Simulation summary

## clean Ag(111), band of the symmetric Si-C stretch of CH3 bonded to Si (one mode per cell) at the reacting site after the step SiMe3(NMe2) → SiMe3* + NMe2*, computational cell 1.2 nm² in area
PBEsol results
remark: not checked against measurements; the product may have lower forms
infrared band strength per cell for out-of-plane polarisation: 8.3 km/mol

## cubic dysprosium(III) oxide, interstitial silver
r2SCAN with HSE06 band edges results
remark: a lower state may be missing; the carriers may be the host's own; a charge may not be stable; a further charge may be stable
highest thermodynamically stable charge state: 3 e

## antipolar Pbca phase of Hf0.25Zr0.75O2 with 3.12% Si substitution on the cation sublattice, fully relaxed, single Zr24Hf7SiO64 SQS
r2SCAN+rVV10 results
remark: not checked against measurements
energy above the polar orthorhombic phase (Pca2_1): -1.2 meV per formula unit

## (2×1) Si(001) with H termination everywhere else, band of the umbrella of SiH3 bonded to Si (one mode per cell) at the reacting site after the step Si2H6(g) → SiH3* + SiH3* (at the two atoms of one dimer (bare Si and bare C)), computational cell 2.4 nm² in area
rev-vdW-DF2 results
remark: not checked against measurements; the product may have lower forms
infrared band strength per cell for out-of-plane polarisation: 71 km/mol

## the gas-phase dissociative ionization e⁻ + TeMe(SMe) → TeMe + SMe⁺ (rearranged) + 2 e⁻
CCSD(T)//ωB97X-D3(BJ) results
remark: not checked against measurements
thermochemical threshold at 0 K: 9.99 eV

## W(C6H6)* → W* + C6H6* on the W(110) surface
r2SCAN+rVV10//rev-vdW-DF2 results
remark: the same calculation in rev-vdW-DF2 missed its lab check; an adsorbate's ring lies on the surface, and has nearly left its metal
forward barrier Ea,fwd, referenced to the adsorbed reactant: 0.52 eV

## bare θ-TaN(0001), ending in Ta, ordered monolayer of the phosphonic acid C12H27O3P (R-PO(OH)2 → RPO3H* + ½ H2, R = dodecyl)
r2SCAN+rVV10 on rev-vdW-DF2 geometries results
remark: not checked against measurements; the uncoated surface has a lower, rebuilt form; a small difference, which magnifies errors; at one density or more, a head's P has sunk onto the metal, so it's no plain phosphonate; at one density or more, a packing with broken molecules is lower, so the layer may not last; at one density or more, a proton has passed between the heads, so the equation gives their average form
grafting energy per additional molecule between grafting densities of 3.84 and 4.48 nm⁻² (negative = favourable): -3.8 eV

## rearranged fluorinated wurtzite ZnO(10-10) with surface F, after 3.0 O/nm² are each replaced by 2 F, reaction O(surface) + 2 HF(g) → 2 F(surface) + H2O(g), periodic surface cell, 1.34 nm² in area
RPBE//r2SCAN+rVV10 results
remark: not checked against measurements; a rebuilt layer, which a real surface needn't reach
mean energy of reaction for building up this coverage from zero: -0.27 eV
coverage-averaged reaction energy, 2.2 nm⁻² → this coverage: -0.81 eV

## chlorine interstitial in a-Ga2O3, mean over 3 sites with 1 Ga around the defect's anion
HSE06 results
remark: a learned potential made the glass; not checked against measurements; a lower hop is often missed; one hop doesn't show how mobile it is
lowest Em for one Cl hop, q = -1: 1.30 eV

## gaseous Ti(NMe2)(OH)3, name: (dimethylamido)trihydroxotitanium
CCSD(T)//ωB97X-D3(BJ) results
remark: not checked against measurements
ionization energy without geometry relaxation: 8.51 eV
adiabatic ionization potential: 7.61 eV
EA_adiab: 0.32 eV
E(neutral) − E(anion) at the anion's equilibrium geometry: 1.01 eV

## aqueous cleavage of the Ge-N bond of Ge(OH)3-NHGeH3 (a cluster model of germanium oxynitride) by H2O2 (keeping its O-O bond), 3 additional explicit H₂O, etchant at 1 mol L⁻¹, associative reaction path
PBE0-D3(BJ)/SMD//B3LYP-D4 results
remark: this method missed its lab check
Gibbs free energy change for forming the third intermediate (adduct) from the isolated reactants at 25 °C: -2.4 kJ/mol
relative Gibbs energy of TS4 (Ge-N bond breaking, 25 °C, separated reactants set to zero): 34.0 kJ/mol
ΔGPC relative to isolated reactants (T = 25 °C): -0.2 kJ/mol

## metathesis reaction WO2Cl2 + SiH(CH3)3 → WH(O)2Cl + SiCl(CH3)3 in the gas phase
CCSD(T)//ωB97X-D3(BJ) results
remark: not checked against measurements; its basis overbinds saddles with such heavy atoms, so the barrier is probably too low
enthalpy barrier at 298 K with respect to the free reactants on the singlet potential energy surface: 72.7 kJ/mol